## Sr2ScOsO6 double perovskite
r2SCAN shifted to the HSE06 gap results
index of refraction along b at a wavelength of 589 nm: 2.39
refractive index n at 3° from [100] (λ = 589 nm): 2.39
refractive index at 589 nm nearly normal to the ab plane: 2.53

## PbSb2Te4 [R-3m]
r2SCAN+rVV10 shifted to the HSE06 gap results
no(589 nm): 5.13
c-axis refractive index at 589 nm: 7.18

## lithium indium bromide Li2InBr3 [P-4m2]
r2SCAN+rVV10 shifted to the HSE06 gap results
no(589 nm): 2.09
c-axis refractive index at 589 nm: 2.06

## Rb2LiAsS4 [Fddd]
r2SCAN+rVV10 shifted to the HSE06 gap results
n (E ∥ a, λ = 589 nm): 2.02
index of refraction along b at a wavelength of 589 nm: 2.03
c-axis refractive index at 589 nm: 2.00

## Ba3LuRuIrO9 [P6_3mc]
r2SCAN shifted to the HSE06 gap results
no(589 nm): 1.58
c-axis refractive index at 589 nm: 1.69

## NaRuO3 [R-3]
r2SCAN shifted to the HSE06 gap results
no(589 nm): 3.15
c-axis refractive index at 589 nm: 2.35

## Ag2Al2SeS3 [C2]
r2SCAN shifted to the HSE06 gap results
refractive index n at 16° from [100] (λ = 589 nm): 2.37
index of refraction along b at a wavelength of 589 nm: 2.43
principal refractive index at 589 nm (axis inclined 12° to c): 2.45

## K4Mo3O7(O2)4·2H2O [P-1]
r2SCAN shifted to the HSE06 gap results
index of refraction at 589 nm for light polarized almost perpendicular to the ac-plane: 1.80
refractive index n at 9° from [100] (λ = 589 nm): 1.82
principal refractive index at 589 nm (axis inclined 11° to c): 1.85

## Li2EuGeO4 [I-42m]
r2SCAN shifted to the HSE06 gap results
no(589 nm): 1.95
c-axis refractive index at 589 nm: 2.01

## C13H12O4 [P2_1]
r2SCAN+rVV10 shifted to the HSE06 gap results
index of refraction along b at a wavelength of 589 nm: 1.67
refractive index n at 6° from [100] (λ = 589 nm): 1.71
refractive index at 589 nm nearly normal to the ab plane: 1.89

## K2AgSbCl6 [P-1]
r2SCAN+rVV10 shifted to the HSE06 gap results
589 nm refractive index along an indicatrix axis inclined at 42° to b: 2.10
refractive index n at 41° from [100] (λ = 589 nm): 2.11
refractive index at 589 nm nearly normal to the ab plane: 2.15

## Eu3P6O6N8 [P-3]
r2SCAN shifted to the HSE06 gap results
no(589 nm): 1.90
c-axis refractive index at 589 nm: 1.92

## C9H12N4O3 [P-1]
r2SCAN+rVV10 shifted to the HSE06 gap results
refractive index n at 36° from [100] (λ = 589 nm): 1.59
principal refractive index at 589 nm (axis inclined 39° to c): 1.72
589 nm refractive index along an indicatrix axis inclined at 40° to b: 1.81

## radium iridium fluoride RaIrF6 [R-3m]
r2SCAN shifted to the HSE06 gap results
no(589 nm): 1.74
c-axis refractive index at 589 nm: 1.76

## terbium iron borate (TbFe3(BO3)4) [R32]
r2SCAN+U shifted to the HSE06 gap results
no(589 nm): 2.00
c-axis refractive index at 589 nm: 1.92

## barium europium fluoride BaEuF5 [C2/c]
r2SCAN shifted to the HSE06 gap results
refractive index n at 43° from [100] (λ = 589 nm): 1.50
principal refractive index at 589 nm (axis inclined 46° to c): 1.51
index of refraction along b at a wavelength of 589 nm: 1.52